With PET-OMAD-S (machine-learned potential), we obtain for BaSn3Te4 (Pm-3m) (remark: doubtful: the cell and its end members may not have kept one structure) a mixing energy relative to SnTe and BaTe in the Fm-3m structure of 73.04 meV atom⁻¹.